First-principles data

## CsCuCdSe2 in No. 67, I incorporated on the Se sublattice (I_Se), site fraction 1/12
HSE06 results
calculated width of the largest electronic gap close to EF: 0.912 eV
calculated HOMO-LUMO energy gap ΔEHL: 0.383 eV
total magnetic moment per cell: 1 μ_B
maximum local spin moment: 0.146 μ_B

## AuGa5Te8 in C2
HSE06 results
calculated width of the largest electronic gap close to EF: 0.630 eV
calculated HOMO-LUMO energy gap ΔEHL: 0.630 eV